Al(NMe2)3 adsorbed on Ru(0001), with a full layer of H in fcc hollows (coverage 0.99 per nm², intact) was studied in r2SCAN+rVV10 (remark: not checked against measurements; counts from the monomer, though the vapour can be largely dimers; a bond of the surface opens), where its binding energy to the surface (negative if bound) equals -1.19 eV.
An O atom (bonded to 4 Zn; 2.64 Å from the defect) at an O vacancy holding one H (charge -1; as H on metal; the missing O was bonded to 2 In and 1 Zn; nearest metals In at 2.1 Å, In at 2.1 Å, Zn at 2.2 Å, Zn at 2.7 Å and Zn at 3.6 Å) in low-density a-InGaZnO4 model with ρ = 4.75 g·cm⁻³ was studied in HSE06 on r2SCAN geometries (remark: such values missed their lab check; a learned potential made the glass; metals trap two of the electrons, and in HSE06 such forms are almost never as stable as charge +1), where its nuclear quadrupole coupling constant C_Q of ¹⁷O equals -3.01 MHz.
Within r2SCAN+rVV10//rev-vdW-DF2, C2H5* → CH3CH* + H* on the Al-terminated Al3Ta(110) surface (remark: the same calculation in rev-vdW-DF2 missed its lab check) is found to have an activation energy from the adsorbed reactant of 1.54 eV.
gaseous B(OiPr)3 (name: triisopropoxyborane) was studied in B2GP-PLYP-D3(BJ)//ωB97X-D3(BJ) (remark: not checked against measurements), where its IP_vert equals 9.91 eV and its AIE (cation rearranges) equals 8.77 eV.
Within RPBE, the Σ25 (430)[001] symmetric tilt grain boundary in rock-salt TiN (remark: not checked against measurements) is found to have a GBE (grain boundary energy) of 1.648 J/m2.
Within binary-encounter-Bethe (BEB) theory on Hartree-Fock orbitals with an ωB97M-V threshold, gaseous RhCp(CO)(PMe3) (name: carbonyl(cyclopentadienyl)(trimethylphosphine)rhodium) (remark: not checked against measurements; Hartree-Fock's electronic state may differ from DFT's) is found to have a total electron-impact ionization cross section at 50 eV of 29.0 Å², a total electron-impact ionization cross section at 70 eV of 30.9 Å², a total electron-impact ionization cross section at 100 eV of 30.2 Å², a total electron-impact ionization cross section at 200 eV of 24.3 Å², a total electron-impact ionization cross section at 500 eV of 14.4 Å² and a total electron-impact ionization cross section at 1000 eV of 8.75 Å².
CH3CH2CH adsorbed on Mo(110) was studied in RPBE//rev-vdW-DF2 (remark: the same calculation in rev-vdW-DF2 missed its lab check), where its ΔE_form (ref. CH4(g) and H2(g)) equals 2.39 eV.
N at the O position complexed with N at the O position in α-aluminium oxide (space group R-3c) (charge -1, spin 1/2, about C1 symmetry, nucleus: Al with 5 O at 1.87 to 1.98 Å and 1 N at 1.99 Å, 4.58 Å from the atom with the most spin) was studied in DFT-HSE06 (remark: the isotropic part lacks core polarization), where its isotropic component of the aluminum-27 hyperfine interaction equals 49.0 MHz and its axial hyperfine coupling constant b of ²⁷Al with A∥ = a + 2b equals 5.72 MHz.
Si at the coherent interface of Rh(111) with Ru(0001) (one solute atom per 0.75 nm², matched at 1:1 surface cells, rotated by 0°, Ru strained by -0.6% and -0.6%) was studied in RPBE (remark: not checked against measurements; an idealized interface, with no sites tried inside the Ru), where its lowest segregation energy, referenced to a substitutional site in bulk Rh (negative values favour segregation) equals 0.04 eV.
The mean line of the regular Al atoms inside the amorphous Al2O3 in a stack of amorphous-Al2O3/β-Ga2O3(-201) stack was studied in PBEsol ΔSCF on HSE06 geometries (remark: one small model of the interface; the glass has partly ordered), where its core-level Al 2p binding energy (from the valence band maximum of β-Ga2O3, calibrated to one measured line) equals 72.47 eV.
Within HSE06 on r2SCAN geometries, InGaZnO4 (R3m) containing 3.1×10²¹ cm⁻³ of Tl_Ga defects (25% of Ga sites) (layered Ga/Zn ordering, periodically repeated neutral impurities, r2SCAN lattice of the pure host crystal, spin-orbit coupling not included) (remark: not checked against measurements) is found to have an impurity scattering potential for electrons (rms matrix element times cell volume) at q = 1.12 Å⁻¹ and 2.69 eV from the conduction band edge of 130 eV Å³.
Within rev-vdW-DF2, diffusion of the Si vacancy in bulk Pnma NiSi (remark: the same calculation in r2SCAN missed its lab check) is found to have an Em of 0.93 eV.
Within r2SCAN+rVV10, initially bare GaAs(110), after adsorbing 6.7 HF per nm² (1.35 nm² cell) is found to have a mean net atomic charge (Bader) before modification, surface As that gains 1 added H neighbours of -0.63 e, an average Bader charge on surface As atoms with 1 added H, after surface modification of -0.29 e, an average backbond length to Ga before the modification for surface As bound to 1 of the added H (intact backbonds only) of 2.435 Å and a mean As–Ga back-bond length after modification, intact back bonds of surface As bonded to 1 added H of 2.435 Å.
A Cl atom (bonded to Zn of the surface) of reacted SiMe3Cl (split into C3H9Si (on O) and Cl (on Zn)) on hydroxylated wurtzite ZnO(0001) surface with 5.6 OH per nm² in bridge sites (coverage = 0.92/nm2) was studied in r2SCAN ΔSCF on r2SCAN+rVV10 geometries (remark: not checked against measurements; the slab has an unscreened polarization field; other products may be lower), where its Cl 2p3/2 XPS chemical shift from Cl bound to Si in gas-phase chlorotrimethylsilane (TMSCl) equals -3.75 eV, its initial-state part of the Cl 2p3/2 shift (relative to Cl bonded to Si in gaseous SiMe3Cl) equals -1.91 eV and its final-state (screening) part of the Cl 2p3/2 shift (relative to Cl bonded to Si in gaseous SiMe3Cl) equals -1.84 eV.
Within PBE0-D3(BJ)/SMD//B3LYP-D4, the aqueous oxidation of the Si-Si bond of Si(OH)-Si across the dimer of a nine-atom cage cut from Si(100) and capped with H (a cluster model of silicon) by peracetic acid (3 further explicit waters, etchant at 1 mol/L, multistep oxidation) (remark: this method missed its lab check) is found to have a largest free energy barrier at 25 °C measured from the reactants or any preceding minimum of 71.5 kJ mol⁻¹ and a log10 of the pseudo-first-order Eyring rate constant per bond in s⁻¹ at 25 °C and 1 mol/L etchant of 0.3.
Within ωB97M-V/SMD//B3LYP-D4 with 12 explicit outer waters, aqueous-phase [NbO(C2O4)(OH)2(H2O)]− (octahedral, singlet, ligand bound by 2 carboxyl O; ligand, in any protonation state: oxalate) is found to have a summed IAO partial charge of the outer waters of -0.09 e.
one Pb atom on a perfect, vacancy-free 1H-WSe2 ML sheet (freestanding) (adsorption configuration, supercell of 81 atoms excluding the adatom) was studied in HSE06+rVV10 on r2SCAN+rVV10 geometries, where its highest occupied molecular orbital (HOMO) energy with respect to the vacuum on the atom's side of the sheet equals -4.47 eV and its LUMO energy referenced to vacuum at the atom-bearing face equals -3.44 eV.
an N vacancy in the near-interface region of Si3N4 on polar-face GaN (5.3 Å into the amorphous Si3N4 from interface 2, the N face, (000-1), of GaN against Si3N4, total charge +2, reaction: H in the N vacancy → the vacancy + H on a nearby anion) was studied in HSE06 + transition-state theory with a kT/h prefactor (remark: one path at one site in one model; a route with other bond changes is lower; not checked against measurements), where its log10 of the forward rate constant (s⁻¹) from the ZPE-corrected barrier at 125 °C equals -16.2, its log10 of the forward rate constant (s⁻¹) from the ZPE-corrected barrier at 400 °C equals -4.1, its log10 of the reverse-reaction rate per second with zero-point vibrational energy correction, 125 °C equals -10.3 and its log10 of the reverse-reaction rate per second with zero-point vibrational energy correction, 400 °C equals -0.6.
Within HSE06-D3(BJ) on r2SCAN+rVV10 geometries, one C atom on free-standing monolayer h-BN with a single B vacancy (where it lands) is found to have a net spin magnetic moment μs of 1 μB and a calculated Γ-point band gap (71-atom sheet supercell) of 2.30 eV.
the dissociation of adsorbed SiH2N(CH3)2 to adsorbed N(CH3)2 and SiH2 on Si-terminated HfSi(210) (lattice constants b < c < a) was studied in RPBE//rev-vdW-DF2, where its activation energy from the adsorbed reactant equals 0.80 eV.
the gas-phase dissociative ionization e⁻ + AlH2(OMe) → AlH(OMe) + H⁺ + 2 e⁻ was studied in PBE0-D3(BJ)//ωB97X-D3(BJ) (remark: not checked against measurements), where its thermodynamic threshold energy at 0 K equals 17.00 eV.
the gas-phase dissociative ionization e⁻ + ZnMe(NiPr2) → ZnMe + NiPr2⁺ (rearranged) + 2 e⁻ was studied in B2GP-PLYP-D3(BJ)//ωB97X-D3(BJ) (remark: not checked against measurements), where its thermodynamic threshold energy at 0 K equals 8.20 eV.
Within transition-state theory on rev-vdW-DF2//r2SCAN+rVV10, the reaction C2H5* + H* → C2H6(g) (recombinative desorption) at two bonded surface atoms (Ga-C2H5 and N-H) on otherwise adsorbate-free GaN(10-10) surface (in-plane supercell area 1.32 nm²) (remark: r2SCAN+rVV10 missed its lab check on barriers) is found to have a lg(k/s⁻¹) at 700 °C of 1.9, a lg(k/s⁻¹) at 900 °C of 3.9 and a lg(k/s⁻¹) at 1100 °C of 5.3.
Within r2SCAN+rVV10, the reaction Zn (adatom) + Al (top layer) → Zn (top layer) + Al (adatom) (an adatom's exchange into the top layer) on clean (11-20)-oriented AlN surface (in-plane supercell area 1.07 nm²) (remark: not checked against measurements) is found to have an activation energy of 2.72 eV and a reverse activation energy from an intermediate of 0.38 eV.